Computed values

| Crystal | Theory | Remark | Result |
|---|---|---|---|
| amorphous Zn₀.₆₂Al₀.₃₈O₁.₁₉ | r²SCAN+rVV10 | a learned potential made the glass | ρ 4.410 g/cc; tensile modulus 97.9 GPa; avg. CN of cations 4.17; average bond length d_avg 1.903 Å; energy of formation ΔE_f -2.25 eV atom⁻¹ |
| amorphous Si42Mg38Ta20 oxide | r2SCAN | a learned potential made the glass | per-atom formation energy -2.93 eV atom⁻¹ |
| amorphous As₁₇Sb₂₇Se₄₄Si₁₂ | r²SCAN+rVV10 | a learned potential made the glass | ρ 4.644 g/cc; tensile modulus 18.7 GPa; ⟨CN⟩ 2.72; average bond length d_avg 2.529 Å; energy of formation ΔE_f -0.159 eV atom⁻¹ |
| amorphous Ti₀.₈₅Ba₀.₁₅O₁.₈₅ | r²SCAN+rVV10 | a learned potential made the glass | ρ 4.201 g/cc; tensile modulus 96.3 GPa; avg. CN of cations 6.09; average bond length d_avg 2.143 Å; energy of formation ΔE_f -3.34 eV atom⁻¹ |
| amorphous Si45Te55 | r²SCAN+rVV10 | a learned potential made the glass | ρ 4.163 g/cc; tensile modulus 23.7 GPa; ⟨CN⟩ 2.90; average bond length d_avg 2.499 Å; energy of formation ΔE_f 0.0468 eV atom⁻¹ |
| amorphous Ge48Sn13Te23Se16 | r2SCAN | a learned potential made the glass | dielectric constant κ (static) 31.0 |
| amorphous Si62Zn27P11 oxide | r²SCAN with HSE06's shift | a learned potential made the glass | theoretical E_Tauc 5.00 eV; refractive index (633 nm) 1.544 |
| amorphous Zn₀.₃₉In₀.₃₇Sn₀.₂₄O₁.₄₂₅ | r²SCAN with HSE06's shift | a learned potential made the glass | refractive index (633 nm) 2.115 |